| Formula | System | Functional | Remark | Result |
|---|---|---|---|---|
| amorphous In-Zn oxide (In:Zn = 2:1) | O atom (bonded to 4 In at 2.10 to 2.27 Å), defect-free, quenched sample 1 | r2SCAN with semicore states | such values missed their lab check; a learned potential made the glass | electric quadrupole coupling constant C_Q of the O-17 nucleus -1.81 MHz |
| low-density a-InGaZnO4 (ρ = 5.53 g/cm³) | O atom (bonded to 1 Ga and 2 Zn; 3.20 Å from the defect) at an O vacancy (charge 0; the missing O was bonded to 2 Ga and 2 Zn; nearest metals Ga at 1.2 Å, Zn at 1.8 Å, Zn at 1.9 Å, Ga at 2.6 Å and Ga at 2.9 Å) | HSE06 on r2SCAN geometries | such values missed their lab check; a learned potential made the glass | electric quadrupole coupling constant C_Q of the O-17 nucleus 4.99 MHz |
| amorphous In-Ga-Zn-O (In:Ga:Zn = 2:1:1) | O atom (of a hydroxyl; neighbours Ga at 1.98 Å (which has 5 O), In at 2.32 Å (5 O), In at 2.34 Å (5 O); H at 0.986 Å; 0.99 Å from the defect) at interstitial H (charge +1; as a hydroxyl; nearest metals Ga at 2.4 Å, In at 2.7 Å, In at 2.8 Å, Ga at 2.9 Å and Zn at 3.0 Å) | HSE06 on r2SCAN geometries | such values missed their lab check; a learned potential made the glass | electric quadrupole coupling constant C_Q of the O-17 nucleus -4.84 MHz; quadrupole asymmetry parameter η 0.61 |
| amorphous In-Ga-Zn-O (In:Ga:Zn = 1:1:2) | O atom (bonded to 1 Ga and 2 Zn; 3.43 Å from the defect) at an O vacancy holding one H (charge -1; as H on metal; the missing O was bonded to 2 In and 2 Zn; nearest metals In at 1.7 Å, Zn at 1.9 Å, Zn at 2.0 Å, Zn at 2.6 Å and Zn at 3.3 Å) | DFT (r2SCAN) | such values missed their lab check; a learned potential made the glass; it may ionize in a larger cell; metals trap two of the electrons, and in HSE06 such forms are almost never as stable as charge +1; includes a lasting rearrangement of the glass | electric quadrupole coupling constant C_Q of the O-17 nucleus 4.17 MHz; quadrupole asymmetry parameter η 0.57 |
| amorphous In-Ga-Zn-O (In:Ga:Zn = 1:2:1) | O atom (neighbours Ga at 1.95 Å (which has 5 O), Ga at 2.09 Å (5 O), In at 2.13 Å (4 O), In at 2.32 Å (6 O); 2.85 Å from the defect) at interstitial H (charge -1; as H on metal; nearest metals In at 1.8 Å, In at 2.6 Å, In at 3.2 Å, In at 3.4 Å and Ga at 3.4 Å) | LAK on r2SCAN geometries | such values missed their lab check; a learned potential made the glass; usually not the lowest form at this charge | electric quadrupole coupling constant C_Q of the O-17 nucleus -2.73 MHz; quadrupole asymmetry parameter η 0.32 |
| amorphous In-Ga-Zn-O (In:Ga:Zn = 3:1:1) | O atom (bonded to 4 In at 2.14 to 2.35 Å), no defects, quench #3 | LAK on r2SCAN geometries | such values missed their lab check; a learned potential made the glass; the sign means little, as η is near 1 | electric quadrupole coupling constant C_Q of the O-17 nucleus -2.65 MHz |
| amorphous In-Ga-Zn oxide (In:Ga:Zn = 1:1:4) | O atom (bonded to 3 In and 1 Zn at 2.01 to 2.21 Å), defect-free, quenched sample 4 | LAK on r2SCAN geometries | such values missed their lab check; a learned potential made the glass | electric quadrupole coupling constant C_Q of the O-17 nucleus 1.60 MHz |
| a-In-Ga-O (cation ratio In:Ga = 1:1) | O atom (bonded to 3 In and 1 Ga; 3.92 Å from the defect) at interstitial H (charge +1; as a hydroxyl; nearest metals Ga at 2.5 Å, Ga at 2.7 Å, In at 2.7 Å, In at 2.7 Å and Ga at 2.8 Å) | DFT (r2SCAN) | such values missed their lab check; a learned potential made the glass | electric quadrupole coupling constant C_Q of the O-17 nucleus -3.75 MHz; quadrupole asymmetry parameter η 0.33 |
| amorphous In-Ga-Zn oxide (In:Ga:Zn = 5:1:3) | O atom (bonded to 2 In, 1 Ga and 1 Zn at 1.84 to 2.44 Å), defect-free, quenched sample 2 | DFT (r2SCAN) | such values missed their lab check; a learned potential made the glass | electric quadrupole coupling constant C_Q of the O-17 nucleus -3.96 MHz; quadrupole asymmetry parameter η 0.39 |
| a-In-Zn-O (cation ratio In:Zn = 1:1) | O atom (bonded to 2 In and 2 Zn; 3.07 Å from the defect) at an O vacancy (charge 0; the missing O was bonded to 2 In and 1 Zn; nearest metals Zn at 1.7 Å, In at 1.7 Å, In at 2.1 Å, In at 3.2 Å and In at 3.4 Å) | DFT (r2SCAN) | such values missed their lab check; a learned potential made the glass | electric quadrupole coupling constant C_Q of the O-17 nucleus -2.24 MHz; quadrupole asymmetry parameter η 0.81 |
| a-In-Zn-O (cation ratio In:Zn = 1:2) | O atom (bonded to 1 In and 2 Zn; 2.53 Å from the defect) at an O vacancy holding two H (charge 0; as two H on metals; the missing O was bonded to 4 In; nearest metals In at 2.3 Å, In at 2.6 Å, In at 2.6 Å, In at 2.8 Å and Zn at 3.0 Å) | HSE06 on r2SCAN geometries | such values missed their lab check; a learned potential made the glass | electric quadrupole coupling constant C_Q of the O-17 nucleus 4.37 MHz |
| amorphous In-Ga-Zn oxide (In:Ga:Zn = 10:1:1) | O atom (bonded to 4 In; 3.11 Å from the defect) at an O vacancy (charge 0; the missing O was bonded to 3 In; nearest metals In at 1.3 Å, In at 1.9 Å, In at 2.5 Å, In at 3.6 Å and In at 3.6 Å) | LAK on r2SCAN geometries | such values missed their lab check; a learned potential made the glass; includes a lasting rearrangement of the glass | electric quadrupole coupling constant C_Q of the O-17 nucleus 1.95 MHz |
| a-In-Zn-O (cation ratio In:Zn = 5:1) | O atom (bonded to 3 In at 2.02 to 2.18 Å), no defects, quench #1 | r2SCAN with semicore states | such values missed their lab check; a learned potential made the glass | electric quadrupole coupling constant C_Q of the O-17 nucleus 4.68 MHz |
| a-In-Ga-O (cation ratio In:Ga = 2:1) | O atom (of a hydroxyl; neighbours Ga at 1.91 Å (which has 4 O), Ga at 1.95 Å (5 O); H at 1.016 Å; 1.02 Å from the defect) at interstitial H (charge +1; as a hydroxyl; nearest metals Ga at 2.3 Å, Ga at 2.5 Å, In at 2.7 Å, In at 3.1 Å and In at 3.3 Å) | LAK on r2SCAN geometries | such values missed their lab check; a learned potential made the glass; includes a lasting rearrangement of the glass | electric quadrupole coupling constant C_Q of the O-17 nucleus 4.98 MHz; quadrupole asymmetry parameter η 0.52 |
| amorphous In-Ga-Zn-O (In:Ga:Zn = 4:2:3) | O atom (bonded to 4 In; 3.71 Å from the defect) at an O vacancy holding one H (charge +1; as H on metal; the missing O was bonded to 2 In and 2 Zn; nearest metals Zn at 1.8 Å, Zn at 1.9 Å, In at 2.0 Å, In at 2.6 Å and In at 3.7 Å) | HSE06 on r2SCAN geometries | such values missed their lab check; a learned potential made the glass | electric quadrupole coupling constant C_Q of the O-17 nucleus 3.29 MHz |
| amorphous In-Ga-Zn-O (In:Ga:Zn = 2:1:2) | O atom (bonded to 4 In; 3.32 Å from the defect) at interstitial H (charge +1; as a hydroxyl; nearest metals Zn at 2.5 Å, Zn at 2.5 Å, Zn at 2.5 Å, In at 2.6 Å and In at 2.7 Å) | DFT (r2SCAN) | such values missed their lab check; a learned potential made the glass; the structure isn't a minimum in HSE06 | electric quadrupole coupling constant C_Q of the O-17 nucleus -2.17 MHz; quadrupole asymmetry parameter η 0.82 |
| amorphous In-Ga-Zn oxide (In:Ga:Zn = 1:3:6) | O atom (bonded to 1 Ga and 2 Zn; 1.71 Å from the defect) at interstitial H (charge +1; as a hydroxyl; nearest metals Zn at 2.4 Å, Ga at 2.4 Å, Ga at 2.5 Å, Ga at 2.5 Å and Zn at 2.6 Å) | LAK on r2SCAN geometries | such values missed their lab check; a learned potential made the glass; includes a lasting rearrangement of the glass | electric quadrupole coupling constant C_Q of the O-17 nucleus 4.71 MHz |
| amorphous In-Ga-Zn-O (In:Ga:Zn = 3:1:2) | O atom (bonded to 2 Ga and 2 Zn; 3.14 Å from the defect) at an O vacancy holding two H (charge +2; as one H on metal and a hydroxyl; the missing O was bonded to 2 In and 1 Ga; nearest metals In at 2.1 Å, In at 2.4 Å, Ga at 2.4 Å, Ga at 3.2 Å and Zn at 3.5 Å) | LAK on r2SCAN geometries | such values missed their lab check; a learned potential made the glass | electric quadrupole coupling constant C_Q of the O-17 nucleus -2.91 MHz |
| a-In-Ga-O (cation ratio In:Ga = 1:2) | O atom (bonded to 1 In and 2 Ga; 3.46 Å from the defect) at an O vacancy holding one H (charge +1; as H on metal; the missing O was bonded to 1 In and 3 Ga; nearest metals Ga at 2.1 Å, Ga at 2.1 Å, In at 2.2 Å, Ga at 2.4 Å and Ga at 3.2 Å) | DFT (r2SCAN) | such values missed their lab check; a learned potential made the glass | electric quadrupole coupling constant C_Q of the O-17 nucleus 5.38 MHz; quadrupole asymmetry parameter η 0.63 |
| amorphous Ga2O3 | O atom (bonded to 3 Ga at 1.85 to 1.90 Å) (the higher in coupling of 2 such), defect-free, quenched sample 1 | DFT (r2SCAN) | such values missed their lab check; a learned potential made the glass | electric quadrupole coupling constant C_Q of the O-17 nucleus 5.36 MHz; quadrupole asymmetry parameter η 0.48 |
| a-Ga-Zn-O (cation ratio Ga:Zn = 1:5) | O atom (bonded to 1 Ga and 3 Zn; 2.85 Å from the defect) at an O vacancy holding two H (charge +2; as one H on metal and a hydroxyl; the missing O was bonded to 2 Ga and 1 Zn; nearest metals Ga at 1.4 Å, Zn at 1.9 Å, Ga at 2.3 Å, Zn at 3.6 Å and Zn at 3.6 Å) | DFT (r2SCAN) | such values missed their lab check; a learned potential made the glass; includes a lasting rearrangement of the glass | electric quadrupole coupling constant C_Q of the O-17 nucleus 3.82 MHz; quadrupole asymmetry parameter η 0.10 |
| amorphous In-Ga-Zn-O (In:Ga:Zn = 1:3:2) | O atom (bonded to 2 Ga and 1 Zn; to 1 Ga and 2 Zn without the defect; 2.62 Å from the defect) at an O vacancy holding one H (charge -1; as H on metal; the missing O was bonded to 1 In, 1 Ga and 1 Zn; nearest metals Zn at 1.5 Å, Ga at 1.6 Å, In at 2.4 Å, Ga at 3.1 Å and Zn at 3.3 Å) | DFT (r2SCAN) | such values missed their lab check; a learned potential made the glass; the structure isn't a minimum in HSE06; metals trap two of the electrons, and in HSE06 such forms are almost never as stable as charge +1 | electric quadrupole coupling constant C_Q of the O-17 nucleus 5.66 MHz; quadrupole asymmetry parameter η 0.15 |
| a-Ga-Zn-O (cation ratio Ga:Zn = 2:1) | O atom (bonded to 3 Ga at 1.87 to 1.93 Å) (the higher in coupling of 2 such), no defects, quench #1 | DFT (r2SCAN) | such values missed their lab check; a learned potential made the glass | electric quadrupole coupling constant C_Q of the O-17 nucleus 5.63 MHz; quadrupole asymmetry parameter η 0.08 |
| amorphous In-Ga-Zn-O (In:Ga:Zn = 2:2:1) | O atom (bonded to 2 In and 2 Ga; 3.47 Å from the defect) at interstitial H (charge -1; as H on metal; nearest metals In at 1.8 Å, In at 2.1 Å, Ga at 3.3 Å, Zn at 3.4 Å and In at 3.6 Å) | DFT (r2SCAN) | such values missed their lab check; a learned potential made the glass; usually not the lowest form at this charge; the sign means little, as η is near 1 | electric quadrupole coupling constant C_Q of the O-17 nucleus 2.52 MHz; quadrupole asymmetry parameter η 0.95 |